Relaxed structures from a DFT study of Mo on Mg's site in MgZn7Se8 (F-43m)

They can include metastable forms and reference structures, such as a clean host or a free molecule. Learned potentials proposed many of the starting structures, and made any amorphous part.

A periodic cell (Mg3MoSe32Zn28, charge +4), relaxed in r2SCAN:
64
Lattice="0 11.4043 0 -11.4043 0 0 0 0 11.4043" pbc="T T T"
Zn -2.955 2.952 0.127
Zn -8.451 8.448 0.126
Se -1.316 10.084 1.315
Se -10.036 1.365 1.368
Se -4.305 1.422 1.414
Se -1.418 4.297 1.418
Se -9.978 7.097 1.415
Se -7.104 9.982 1.419
Se -7.175 4.227 1.459
Se -4.221 7.181 1.464
Zn -5.714 2.871 2.874
Zn -8.531 5.687 2.874
Zn -2.873 5.698 2.873
Zn -5.705 8.527 2.874
Zn -2.976 0.16 2.974
Zn -0.125 2.952 2.954
Zn -11.245 8.427 2.972
Zn -8.449 11.278 2.952
Se -7.175 1.463 4.225
Se -9.938 4.226 4.225
Se -1.464 7.181 4.221
Se -4.221 9.938 4.22
Se -1.415 1.423 4.302
Se -4.274 4.274 4.273
Se -7.125 7.123 4.275
Se -9.976 9.984 4.299
Zn -11.392 0.002 5.716
Zn -8.527 2.874 5.698
Zn -2.875 2.871 5.713
Mg -11.402 5.701 5.7
Zn -5.698 5.697 5.694
Zn -8.529 8.526 5.711
Zn -2.875 8.527 5.704
Mg -5.702 11.402 5.701
Se -9.97 1.431 7.103
Se -7.118 4.284 7.117
Se -4.277 7.122 7.123
Se -1.419 9.982 7.104
Se -4.226 1.463 7.175
Se -1.461 4.226 7.175
Se -9.938 7.176 7.174
Se -7.177 9.941 7.176
Zn -0.126 8.447 8.45
Zn -2.954 11.277 8.448
Zn -8.459 0.119 8.458
Zn -11.283 2.944 8.454
Zn -5.699 2.874 8.527
Zn -8.528 5.703 8.527
Zn -2.875 5.689 8.53
Zn -5.712 8.525 8.528
Se -4.225 4.226 9.938
Se -7.176 7.177 9.938
Se -7.105 1.432 9.969
Se -1.369 1.365 10.036
Se -9.968 4.294 9.968
Se -1.417 7.099 9.977
Se -10.036 10.032 10.035
Se -4.3 9.983 9.975
Zn -2.97 8.431 11.248
Zn -8.455 2.945 11.283
Mo -11.38 0.02 11.38
Zn -5.718 0.002 11.39
Zn -11.394 5.682 11.39
Mg -5.7 5.702 11.4

A periodic cell (Mg3MoSe32Zn28, charge +2, atomic moments summing to 1.7 μB), relaxed in r2SCAN:
64
Lattice="0 11.4043 0 -11.4043 0 0 0 0 11.4043" pbc="T T T"
Zn -2.892 2.888 0.072
Zn -8.515 8.51 0.072
Se -9.988 1.414 1.419
Se -4.292 1.425 1.424
Se -7.17 4.231 1.448
Se -1.425 4.291 1.424
Se -9.976 7.11 1.425
Se -7.112 9.976 1.426
Se -1.387 10.015 1.386
Se -4.219 7.182 1.453
Zn -2.885 0.071 2.885
Zn -5.713 2.863 2.862
Zn -0.072 2.889 2.892
Zn -8.538 5.687 2.862
Zn -2.865 5.709 2.864
Zn -11.331 8.517 2.885
Zn -5.692 8.535 2.864
Zn -8.514 11.33 2.892
Se -7.174 1.455 4.226
Se -9.945 4.227 4.227
Se -1.454 7.182 4.218
Se -4.219 9.947 4.219
Se -1.424 1.426 4.291
Se -4.273 4.276 4.272
Se -7.122 7.124 4.274
Se -9.973 9.974 4.29
Zn -8.539 2.861 5.697
Zn -2.864 2.863 5.712
Zn -5.698 5.696 5.696
Mg 0 5.709 5.694
Zn -8.536 8.535 5.712
Zn -2.865 8.535 5.691
Zn -11.401 11.399 5.705
Mg -5.694 11.4 5.694
Se -9.973 1.428 7.113
Se -7.121 4.279 7.12
Se -4.276 7.124 7.121
Se -1.426 9.976 7.111
Se -4.227 1.455 7.174
Se -1.45 4.231 7.169
Se -9.945 7.175 7.175
Se -7.172 9.951 7.17
Zn -8.516 0.062 8.515
Zn -11.341 2.887 8.514
Zn -5.699 2.861 8.537
Zn -8.538 5.701 8.537
Zn -2.864 5.687 8.537
Zn -5.713 8.536 8.536
Zn -0.072 8.511 8.514
Zn -2.892 11.33 8.514
Se -4.228 4.226 9.944
Se -7.176 7.175 9.944
Se -7.114 1.429 9.972
Se -1.419 1.413 9.989
Se -9.972 4.287 9.971
Se -1.426 7.111 9.974
Se -9.99 9.984 9.99
Se -4.291 9.975 9.973
Zn -8.515 2.887 11.339
Zn -2.885 8.517 11.331
Mo -11.384 0.019 11.385
Zn -11.401 5.695 11.399
Mg -5.694 5.709 11.403
Zn -5.707 11.4 11.399

A periodic cell (Mg3MoSe32Zn28), relaxed in r2SCAN:
64
Lattice="0 11.4043 0 -11.4043 0 0 0 0 11.4043" pbc="T T T"
Mg -5.699 5.706 0.003
Zn -0.003 5.7 0.005
Zn -5.703 11.396 0.002
Se -9.976 1.43 1.412
Se -4.275 1.43 1.419
Se -1.426 4.275 1.422
Se -9.972 7.128 1.422
Se -7.127 9.976 1.424
Se -1.423 9.984 1.421
Se -7.16 4.24 1.46
Se -4.23 7.171 1.453
Zn -2.849 0.013 2.842
Zn -0.007 2.837 2.838
Zn -2.848 5.704 2.847
Zn -5.699 8.549 2.848
Zn -11.39 8.56 2.84
Zn -8.562 11.403 2.836
Zn -5.702 2.842 2.855
Zn -8.561 5.69 2.855
Se -7.166 1.454 4.239
Se -9.955 4.235 4.239
Se -1.453 7.171 4.23
Se -4.234 9.947 4.233
Se -1.423 1.425 4.276
Se -4.27 4.277 4.271
Se -7.126 7.126 4.269
Se -9.973 9.981 4.272
Zn -2.853 2.843 5.702
Zn -8.556 2.85 5.699
Zn -5.699 5.701 5.7
Mg -0.004 5.707 5.7
Zn -8.557 8.547 5.698
Zn -2.848 8.551 5.699
Mg -5.699 11.4 5.699
Zn -0.002 11.395 5.704
Se -9.975 1.426 7.121
Se -7.124 4.275 7.122
Se -4.269 7.128 7.126
Se -1.423 9.975 7.127
Se -4.237 1.452 7.165
Se -1.456 4.236 7.16
Se -9.945 7.163 7.163
Se -7.163 9.941 7.161
Zn -8.548 0.008 8.55
Zn -11.391 2.848 8.551
Zn -5.704 2.844 8.55
Zn -8.552 5.694 8.55
Zn -2.852 5.689 8.555
Zn -5.704 8.546 8.556
Zn -11.402 8.557 8.561
Zn -2.837 11.4 8.562
Se -4.243 4.236 9.947
Se -7.167 7.163 9.947
Se -7.122 1.426 9.977
Se -1.411 1.425 9.976
Se -9.976 4.28 9.976
Se -1.423 7.125 9.973
Se -9.977 9.992 9.973
Se -4.274 9.979 9.972
Mo -11.397 0.004 11.399
Zn -2.839 2.84 11.399
Zn -8.549 2.852 11.395
Zn -8.563 8.565 11.4
Zn -2.839 8.56 11.39

A periodic cell (Mg3MoSe32Zn28, atomic moments summing to 1.6 μB), relaxed in r2SCAN:
64
Lattice="0 11.4043 0 -11.4043 0 0 0 0 11.4043" pbc="T T T"
Mo -0.072 11.297 0.091
Se -9.973 1.448 1.377
Se -4.261 1.428 1.411
Se -1.414 4.274 1.41
Se -9.97 7.148 1.408
Se -7.125 9.986 1.416
Se -7.16 4.237 1.45
Se -4.268 7.133 1.471
Se -1.556 9.867 1.547
Zn -8.57 0.022 2.816
Zn -0.007 2.828 2.827
Zn -5.688 2.852 2.833
Zn -8.553 5.701 2.826
Zn -2.844 5.682 2.845
Zn -2.899 0.009 2.892
Zn -11.391 8.519 2.881
Zn -5.724 8.543 2.855
Se -7.155 1.459 4.221
Se -9.949 4.236 4.215
Se -1.424 1.423 4.268
Se -4.27 4.269 4.272
Se -7.142 7.12 4.276
Se -1.46 7.136 4.26
Se -4.27 9.928 4.27
Se -9.97 9.987 4.255
Mg -5.707 0.009 5.712
Zn -8.544 2.856 5.675
Zn -2.841 2.855 5.702
Mg -11.388 5.692 5.711
Zn -5.702 5.696 5.697
Zn -2.843 8.548 5.714
Zn -8.547 8.569 5.698
Zn -11.395 11.4 5.692
Se -9.965 1.436 7.103
Se -7.129 4.282 7.121
Se -4.27 7.121 7.127
Se -1.418 9.989 7.126
Se -4.222 1.459 7.167
Se -1.448 4.236 7.166
Se -9.949 7.188 7.165
Se -7.156 9.948 7.163
Zn -8.543 0.026 8.535
Zn -11.372 2.853 8.544
Zn -5.687 2.862 8.541
Zn -8.545 5.728 8.545
Zn -2.837 5.701 8.55
Zn -5.684 8.561 8.545
Zn -2.814 0.021 8.575
Zn -0.008 8.577 8.572
Se -4.221 4.236 9.944
Se -7.152 7.179 9.942
Se -9.962 10.025 9.944
Se -7.113 1.44 9.962
Se -1.358 1.423 9.979
Se -9.964 4.294 9.962
Se -1.423 7.138 9.982
Se -4.26 9.987 9.972
Zn -5.698 0.003 11.394
Zn -2.813 2.826 11.382
Zn -8.549 2.86 11.377
Zn -11.393 5.705 11.399
Mg -5.706 5.689 11.394
Zn -2.893 8.518 11.399
Zn -8.564 8.587 11.376

A periodic cell (Mg3MoSe32Zn28, charge -2), relaxed in r2SCAN:
64
Lattice="0 11.4043 0 -11.4043 0 0 0 0 11.4043" pbc="T T T"
Zn -8.567 2.831 0.03
Mg -5.717 5.686 0.019
Mo -0.141 11.262 0.142
Se -10.026 1.375 1.356
Se -4.254 1.451 1.412
Se -1.409 4.288 1.415
Se -9.952 7.148 1.412
Se -4.244 7.156 1.45
Se -7.114 9.993 1.416
Se -7.162 4.241 1.487
Se -1.548 9.854 1.558
Zn -8.566 0.045 2.804
Zn -11.357 2.836 2.803
Zn -5.674 2.868 2.845
Zn -8.533 5.729 2.847
Zn -2.827 5.708 2.838
Zn -5.689 8.575 2.838
Zn -2.854 0.037 2.871
Zn -11.367 8.546 2.87
Se -7.142 1.459 4.234
Se -9.941 4.258 4.236
Se -1.397 1.45 4.267
Se -4.259 4.296 4.269
Se -7.1 7.14 4.27
Se -1.445 7.157 4.258
Se -9.953 10.004 4.268
Se -4.244 9.959 4.258
Zn -11.378 0.024 5.704
Zn -8.546 2.851 5.695
Zn -2.833 2.868 5.681
Zn -5.686 5.71 5.715
Mg -0.008 5.684 5.724
Zn -8.533 8.565 5.68
Zn -2.828 8.573 5.712
Mg -5.717 11.393 5.723
Se -9.959 1.439 7.136
Se -4.231 1.463 7.149
Se -7.118 4.283 7.133
Se -4.256 7.145 7.128
Se -9.939 7.171 7.15
Se -1.406 9.996 7.123
Se -1.476 4.238 7.171
Se -7.162 9.923 7.168
Zn -2.801 0.048 8.57
Zn -5.685 2.848 8.568
Zn -0.014 2.835 8.582
Zn -8.551 5.717 8.568
Zn -2.827 5.727 8.55
Zn -11.354 8.603 8.571
Zn -5.676 8.573 8.55
Zn -8.562 11.383 8.582
Se -7.12 1.435 9.98
Se -1.355 1.379 10.029
Se -9.964 4.28 9.98
Se -4.229 4.261 9.95
Se -1.394 7.147 9.963
Se -7.141 7.174 9.952
Se -10.023 10.049 10.03
Se -4.255 10.006 9.964
Zn -5.685 0.021 11.399
Zn -2.801 2.837 11.362
Zn -11.379 5.715 11.398
Zn -2.854 8.545 11.37
Zn -8.566 8.603 11.362

A periodic cell (Mg3MoSe32Zn28, charge -2, atomic moments summing to 1.3 μB), relaxed in r2SCAN:
64
Lattice="0 11.4043 0 -11.4043 0 0 0 0 11.4043" pbc="T T T"
Zn -8.579 2.821 0.003
Mo -0.109 11.295 0.102
Se -9.997 1.407 1.368
Se -4.259 1.432 1.412
Se -1.409 4.277 1.409
Se -9.971 7.143 1.412
Se -7.126 9.994 1.408
Se -7.17 4.233 1.457
Se -4.268 7.135 1.46
Se -1.549 9.855 1.552
Zn -8.578 0.04 2.808
Zn -11.363 2.826 2.808
Zn -5.684 2.849 2.828
Zn -8.552 5.719 2.829
Zn -2.836 5.686 2.834
Zn -5.717 8.567 2.832
Zn -2.872 0.008 2.872
Zn -11.396 8.532 2.87
Se -7.151 1.461 4.232
Se -9.94 4.25 4.233
Se -1.414 1.432 4.26
Se -4.266 4.271 4.264
Se -7.126 7.132 4.264
Se -1.463 7.133 4.268
Se -4.27 9.939 4.268
Se -9.967 9.984 4.26
Zn -11.387 0.01 5.688
Mg -5.719 0.002 5.718
Zn -8.549 2.849 5.693
Zn -2.831 2.852 5.683
Mg -11.4 5.684 5.718
Zn -5.686 5.71 5.685
Zn -8.547 8.566 5.683
Zn -2.833 8.568 5.716
Se -9.965 1.432 7.121
Se -7.115 4.284 7.114
Se -4.267 7.134 7.125
Se -1.409 9.994 7.124
Se -4.234 1.462 7.151
Se -1.457 4.234 7.169
Se -9.939 7.167 7.153
Se -7.167 9.941 7.168
Zn -8.548 5.702 8.549
Zn -5.682 8.567 8.549
Zn -2.808 0.041 8.575
Zn -5.696 2.849 8.551
Zn 0.001 2.823 8.574
Zn -2.831 5.72 8.55
Zn -11.363 8.595 8.574
Zn -8.577 11.394 8.576
Se -4.235 4.251 9.939
Se -7.153 7.167 9.94
Se -7.125 1.432 9.967
Se -1.369 1.412 9.99
Se -9.966 4.276 9.966
Se -1.413 7.143 9.969
Se -9.993 10.033 9.991
Se -4.258 9.986 9.967
Zn -5.69 0.01 11.387
Zn -2.808 2.828 11.362
Zn -11.388 5.709 11.387
Mg -5.719 5.684 11.4
Zn -2.867 8.534 11.395
Zn -8.576 8.595 11.362

A periodic cell (Mg3MoSe32Zn28, charge -1, atomic moments summing to 0.7 μB), relaxed in r2SCAN:
64
Lattice="0 11.4043 0 -11.4043 0 0 0 0 11.4043" pbc="T T T"
Zn -8.551 2.844 0.012
Mg -5.709 5.696 -0.001
Mo -0.093 11.311 0.094
Se -9.989 1.416 1.365
Se -4.256 1.437 1.412
Se -1.411 4.278 1.414
Se -9.966 7.146 1.412
Se -7.124 9.991 1.412
Se -7.152 4.249 1.472
Se -4.254 7.145 1.456
Se -1.53 9.874 1.532
Zn -8.573 0.044 2.804
Zn -11.36 2.829 2.808
Zn -5.682 2.853 2.841
Zn -8.55 5.717 2.838
Zn -2.83 5.698 2.834
Zn -5.704 8.567 2.831
Zn -2.868 0.006 2.868
Zn -11.396 8.538 2.866
Se -7.148 1.458 4.231
Se -9.94 4.252 4.233
Se -1.407 1.431 4.259
Se -4.26 4.281 4.267
Se -7.112 7.131 4.267
Se -1.455 7.144 4.261
Se -4.259 9.943 4.26
Se -9.96 9.989 4.258
Zn -11.387 0.002 5.696
Mg -5.71 -0.001 5.712
Zn -8.549 2.844 5.685
Zn -2.831 2.85 5.686
Mg -11.401 5.69 5.714
Zn -5.694 5.696 5.705
Zn -8.543 8.558 5.682
Zn -2.831 8.567 5.708
Se -9.958 1.429 7.12
Se -7.122 4.274 7.126
Se -4.261 7.133 7.122
Se -1.412 9.99 7.125
Se -4.23 1.461 7.15
Se -1.461 4.239 7.162
Se -9.941 7.171 7.151
Se -7.151 9.928 7.155
Zn -2.806 0.044 8.573
Zn -11.4 2.833 8.566
Zn -5.685 2.845 8.558
Zn -8.546 5.716 8.551
Zn -2.828 5.716 8.552
Zn -11.359 8.599 8.572
Zn -5.68 8.559 8.552
Zn -8.552 11.382 8.561
Se -4.232 4.256 9.941
Se -7.15 7.172 9.944
Se -7.118 1.43 9.969
Se -1.37 1.417 9.991
Se -9.958 4.282 9.968
Se -1.402 7.143 9.968
Se -9.987 10.035 9.991
Se -4.254 9.99 9.965
Zn -5.689 0.004 11.395
Zn -2.809 2.835 11.361
Zn -11.386 5.703 11.398
Zn -2.857 8.537 11.393
Zn -8.572 8.597 11.361

A periodic cell (Mg3MoSe32Zn28, charge -1, atomic moments summing to 2.4 μB), relaxed in r2SCAN:
64
Lattice="0 11.4043 0 -11.4043 0 0 0 0 11.4043" pbc="T T T"
Zn -5.699 0.02 0.005
Zn -8.599 2.836 0.019
Mg -5.69 5.67 0.007
Zn -0.003 5.698 0.001
Zn -8.527 8.541 0.011
Se -10.053 1.413 1.351
Se -4.27 1.443 1.432
Se -1.43 4.293 1.43
Se -9.977 7.137 1.423
Se -7.135 10.003 1.426
Se -7.171 4.234 1.461
Se -4.261 7.167 1.452
Se -1.524 9.895 1.529
Zn -8.608 0.066 2.796
Zn -11.394 2.827 2.807
Zn -8.573 5.688 2.842
Zn -2.852 5.73 2.85
Zn -5.721 8.572 2.846
Zn -2.87 0.001 2.87
Zn -5.7 2.871 2.854
Zn -11.39 8.569 2.862
Se -7.17 1.467 4.232
Se -9.948 4.221 4.232
Se -1.434 1.444 4.271
Se -4.278 4.302 4.277
Se -7.139 7.128 4.257
Se -1.453 7.166 4.261
Se -4.259 9.938 4.259
Se -9.968 10.013 4.268
Mg -5.692 0.021 5.692
Zn -0.007 0.021 5.699
Zn -8.558 2.857 5.71
Zn -2.858 2.871 5.7
Zn -5.711 5.721 5.709
Mg -0.008 5.67 5.69
Zn -8.553 8.572 5.68
Zn -2.847 8.572 5.721
Se -9.979 1.438 7.131
Se -7.13 4.29 7.128
Se -9.946 7.147 7.116
Se -4.259 7.128 7.137
Se -7.124 9.942 7.125
Se -1.426 10.003 7.135
Se -4.234 1.467 7.171
Se -1.465 4.236 7.17
Zn -8.518 0.014 8.515
Zn -0.013 8.539 8.527
Zn -2.795 0.066 8.607
Zn -0.019 2.839 8.595
Zn -5.717 2.855 8.558
Zn -8.559 5.728 8.559
Zn -2.848 5.689 8.574
Zn -5.679 8.573 8.554
Se -9.821 9.847 9.818
Se -4.234 4.218 9.947
Se -7.117 7.148 9.946
Se -7.135 1.435 9.979
Se -1.349 1.415 10.048
Se -9.974 4.292 9.973
Se -1.425 7.137 9.977
Se -4.266 10.013 9.968
Zn -2.805 2.827 11.392
Zn -2.858 8.573 11.393
Mo -11.36 11.138 11.356

A periodic cell (Mg3MoSe32Zn28, charge +1, atomic moments summing to 0.9 μB), relaxed in r2SCAN:
64
Lattice="0 11.4043 0 -11.4043 0 0 0 0 11.4043" pbc="T T T"
Zn -2.876 2.863 0.033
Mg -5.695 5.707 -0.001
Zn -8.54 8.53 0.03
Se -9.969 1.422 1.417
Se -4.291 1.425 1.425
Se -1.426 4.275 1.426
Se -9.978 7.116 1.422
Se -7.119 9.969 1.428
Se -1.419 10.001 1.404
Se -7.16 4.236 1.453
Se -4.227 7.171 1.456
Zn -2.869 0.033 2.862
Zn -5.71 2.854 2.863
Zn -0.039 2.861 2.873
Zn -8.55 5.684 2.854
Zn -2.86 5.699 2.857
Zn -11.366 8.536 2.861
Zn -5.698 8.534 2.861
Zn -8.535 11.371 2.866
Se -7.164 1.451 4.235
Se -9.946 4.227 4.233
Se -1.455 7.173 4.222
Se -4.229 9.941 4.226
Se -1.425 1.42 4.284
Se -4.271 4.272 4.275
Se -7.128 7.118 4.274
Se -9.972 9.972 4.278
Zn -8.545 2.845 5.696
Zn -2.861 2.847 5.71
Zn -5.701 5.691 5.696
Mg 0 5.706 5.698
Zn -8.543 8.538 5.707
Zn -2.859 8.538 5.693
Mg -5.695 11.395 5.695
Zn 0 11.388 5.702
Se -9.976 1.421 7.116
Se -7.127 4.274 7.117
Se -4.272 7.117 7.119
Se -1.427 9.971 7.12
Se -4.238 1.452 7.165
Se -1.452 4.229 7.166
Se -9.944 7.17 7.174
Se -7.162 9.943 7.162
Zn -8.53 0.028 8.529
Zn -5.707 2.849 8.539
Zn -11.369 2.86 8.533
Zn -8.544 5.692 8.544
Zn -2.859 5.684 8.546
Zn -5.705 8.533 8.539
Zn -0.039 8.53 8.54
Zn -2.871 11.369 8.536
Se -4.241 4.23 9.942
Se -7.168 7.164 9.943
Se -7.116 1.424 9.973
Se -1.436 1.416 9.985
Se -9.973 4.275 9.972
Se -1.425 7.115 9.977
Se -9.97 9.988 9.979
Se -4.283 9.968 9.969
Mo -11.389 0.012 11.391
Zn -8.528 2.867 11.372
Zn -0.001 5.685 11.403
Zn -2.862 8.537 11.37
Zn -5.705 11.388 11.401

A periodic cell (Mg3MoSe32Zn28, charge +1, atomic moments summing to 2.5 μB), relaxed in r2SCAN:
64
Lattice="0 11.4043 0 -11.4043 0 0 0 0 11.4043" pbc="T T T"
Zn -2.842 2.849 0.026
Zn -8.553 8.56 0.027
Mo -0.074 11.33 0.067
Se -9.967 1.436 1.364
Se -4.268 1.422 1.419
Se -7.164 4.237 1.439
Se -1.417 4.284 1.416
Se -9.979 7.133 1.42
Se -7.117 9.985 1.416
Se -4.262 7.139 1.47
Se -1.53 9.873 1.537
Zn -0.028 2.85 2.844
Zn -5.703 2.859 2.833
Zn -8.541 5.695 2.835
Zn -8.551 11.376 2.843
Zn -2.908 0.023 2.909
Zn -2.864 5.683 2.861
Zn -11.38 8.493 2.908
Zn -5.717 8.536 2.862
Se -7.169 1.459 4.21
Se -9.944 4.232 4.211
Se -1.421 1.424 4.27
Se -4.279 4.262 4.276
Se -7.137 7.119 4.277
Se -1.472 7.136 4.263
Se -4.266 9.93 4.263
Se -9.975 9.977 4.268
Zn -11.393 0.004 5.694
Mg -5.707 0.017 5.706
Zn -8.537 2.864 5.676
Zn -2.838 2.863 5.703
Mg -11.385 5.697 5.705
Zn -5.699 5.697 5.697
Zn -2.865 8.536 5.714
Zn -8.537 8.559 5.703
Se -9.962 1.44 7.099
Se -7.122 4.281 7.121
Se -4.28 7.119 7.135
Se -1.418 9.984 7.114
Se -4.212 1.46 7.168
Se -1.441 4.24 7.163
Se -9.943 7.19 7.169
Se -7.163 9.96 7.164
Zn -8.523 0.057 8.522
Zn -11.346 2.88 8.521
Zn -5.677 2.864 8.538
Zn -8.536 5.726 8.538
Zn -2.838 5.697 8.54
Zn -5.701 8.561 8.539
Zn -0.028 8.558 8.548
Zn -2.843 11.376 8.547
Se -4.211 4.232 9.944
Se -7.169 7.192 9.944
Se -7.102 1.44 9.962
Se -1.363 1.44 9.959
Se -9.96 4.3 9.96
Se -1.42 7.134 9.977
Se -9.964 10.04 9.96
Se -4.265 9.979 9.975
Zn -8.525 2.877 11.347
Zn -5.696 0.003 11.391
Zn -11.395 5.701 11.393
Mg -5.705 5.697 11.385
Zn -2.902 8.498 11.381

A periodic cell (Mg3MoSe32Zn28, charge +3, atomic moments summing to 0.9 μB), relaxed in r2SCAN:
64
Lattice="0 11.4043 0 -11.4043 0 0 0 0 11.4043" pbc="T T T"
Zn -2.914 2.905 0.093
Zn -8.501 8.486 0.094
Se -1.383 10.058 1.335
Se -9.992 1.38 1.371
Se -4.299 1.421 1.42
Se -7.17 4.226 1.446
Se -1.422 4.29 1.422
Se -9.981 7.098 1.422
Se -7.11 9.972 1.423
Se -4.218 7.18 1.458
Zn -2.923 0.107 2.924
Zn -5.716 2.87 2.869
Zn -0.107 2.921 2.93
Zn -8.53 5.682 2.861
Zn -2.873 5.697 2.867
Zn -11.289 8.458 2.937
Zn -5.693 8.525 2.873
Zn -8.488 11.304 2.915
Se -7.171 1.453 4.221
Se -9.938 4.223 4.221
Se -1.466 7.176 4.223
Se -4.22 9.94 4.221
Se -1.421 1.421 4.3
Se -4.272 4.269 4.277
Se -7.123 7.119 4.275
Se -9.976 9.973 4.292
Zn -8.53 2.858 5.689
Zn -2.873 2.856 5.719
Mg -11.4 5.698 5.7
Zn -5.699 5.69 5.696
Zn -8.529 8.531 5.71
Zn -2.873 8.53 5.703
Zn -11.396 11.397 5.709
Mg -5.698 11.397 5.696
Se -9.972 1.428 7.102
Se -7.124 4.277 7.114
Se -4.277 7.117 7.122
Se -1.422 9.974 7.107
Se -4.233 1.454 7.176
Se -1.458 4.221 7.177
Se -9.937 7.175 7.175
Se -7.175 9.948 7.175
Zn -8.498 0.089 8.491
Zn -11.306 2.909 8.484
Zn -5.705 2.867 8.53
Zn -8.528 5.701 8.533
Zn -2.874 5.68 8.54
Zn -5.712 8.526 8.53
Zn -0.108 8.465 8.475
Zn -2.918 11.303 8.484
Se -4.231 4.22 9.945
Se -7.176 7.177 9.944
Se -7.109 1.424 9.971
Se -1.426 1.376 10.028
Se -9.97 4.289 9.965
Se -1.423 7.097 9.975
Se -9.996 10.016 10.026
Se -4.29 9.972 9.972
Zn -8.495 2.905 11.31
Zn -2.907 8.481 11.301
Mo -11.388 0.015 11.383
Zn -11.398 5.681 11.393
Mg -5.694 5.707 11.401
Zn -5.71 11.393 11.395

A periodic cell (Mg7MoSe64Zn56, charge +2, atomic moments summing to 1.7 μB), relaxed in r2SCAN with forces of up to 0.11 eV/Å left:
128
Lattice="-11.4043 0 11.4043 0 11.4043 11.4043 -11.4043 11.4043 0" pbc="T T T"
Zn -2.901 2.904 0.085
Zn -8.504 8.506 0.082
Zn -2.903 0.086 2.903
Zn -5.727 2.876 2.877
Zn -0.084 2.905 2.901
Zn -8.532 5.681 2.876
Zn -2.876 5.726 2.876
Zn -11.329 8.508 2.906
Zn -5.682 8.532 2.876
Zn -8.508 11.332 2.903
Se -4.283 4.28 4.283
Se -7.126 7.123 4.282
Se -9.974 9.975 4.307
Se -12.834 12.835 4.307
Zn -8.531 2.877 5.681
Zn -2.876 2.876 5.727
Zn -5.705 5.704 5.705
Zn -8.531 8.531 5.727
Zn -2.876 8.532 5.681
Zn -14.25 8.562 5.716
Zn -11.405 11.407 5.741
Zn -8.56 14.253 5.715
Mg -11.399 17.104 5.703
Se -7.125 4.279 7.126
Se -4.282 7.123 7.126
Se -12.833 9.979 7.139
Se -9.979 12.833 7.139
Se -9.951 7.157 7.158
Se -7.159 9.95 7.159
Se -15.653 12.86 7.159
Se -12.861 15.651 7.16
Zn -8.506 0.085 8.505
Zn -11.327 2.903 8.51
Zn -5.681 2.877 8.531
Zn -8.53 5.728 8.53
Zn -2.876 5.681 8.532
Zn -5.727 8.531 8.531
Zn -0.082 8.506 8.503
Zn -2.902 11.33 8.508
Zn -14.252 5.718 8.56
Zn -17.098 8.562 8.562
Zn -11.398 8.557 8.555
Zn -14.257 11.416 8.558
Zn -8.557 11.399 8.556
Zn -11.415 14.257 8.559
Zn -5.715 14.253 8.56
Zn -8.561 17.101 8.561
Se -9.945 9.944 9.945
Se -12.865 12.864 9.949
Se -9.976 4.307 9.976
Se -12.834 7.138 9.979
Se -7.158 7.157 9.952
Se -15.676 9.979 9.98
Se -4.308 9.975 9.974
Se -18.507 12.837 9.977
Se -7.139 12.833 9.979
Se -15.652 15.65 9.951
Se -9.98 15.675 9.98
Se -12.838 18.506 9.976
Zn -8.51 2.905 11.326
Zn -2.906 8.509 11.327
Zn -11.405 5.743 11.405
Zn -14.258 8.558 11.415
Zn -8.555 8.557 11.398
Zn -17.076 11.407 11.407
Mg -11.405 11.402 11.406
Zn -5.741 11.407 11.405
Zn -14.255 14.256 11.398
Zn -8.559 14.257 11.415
Mg -17.108 17.104 11.412
Zn -11.406 17.076 11.406
Mg -5.702 17.104 11.4
Mo -11.403 22.795 11.407
Se -12.834 4.307 12.835
Se -9.979 7.138 12.834
Se -18.507 9.976 12.839
Se -7.139 9.979 12.833
Se -21.404 12.817 12.813
Se -15.675 12.832 12.833
Se -4.307 12.835 12.835
Se -12.832 15.674 12.833
Se -9.976 18.506 12.838
Se -12.823 21.397 12.822
Se -15.654 7.157 12.861
Se -12.867 9.945 12.867
Se -9.948 12.864 12.865
Se -18.584 15.633 12.869
Se -7.16 15.651 12.861
Se -15.637 18.579 12.868
Zn -8.561 5.718 14.251
Zn -11.415 8.558 14.258
Zn -5.716 8.563 14.251
Zn -14.256 11.4 14.256
Zn -8.558 11.416 14.257
Zn -17.098 14.252 14.252
Zn -11.399 14.256 14.255
Zn -14.25 17.1 14.251
Se -18.581 12.867 15.636
Se -21.346 15.633 15.633
Se -12.867 18.579 15.638
Se -15.635 21.347 15.635
Se -12.861 7.157 15.654
Se -15.652 9.95 15.653
Se -9.98 9.979 15.676
Se -12.833 12.832 15.675
Se -7.159 12.859 15.654
Se -15.682 15.681 15.682
Se -9.951 15.65 15.652
Se -18.535 18.535 15.683
Zn -8.562 8.563 17.097
Mg -17.107 11.412 17.109
Zn -11.407 11.408 17.075
Zn -14.252 14.253 17.098
Zn -17.108 17.111 17.108
Mg -11.412 17.104 17.11
Mg -17.107 22.803 17.108
Se -12.838 9.976 18.507
Se -9.977 12.837 18.507
Se -18.534 15.683 18.535
Se -15.682 18.534 18.535
Se -15.634 12.868 18.582
Se -12.869 15.632 18.584
Se -21.349 18.58 18.58
Se -18.582 21.348 18.582
Se -15.632 15.632 21.347
Se -12.812 12.814 21.408
Se -18.579 18.579 21.35
Se -21.391 21.392 21.391
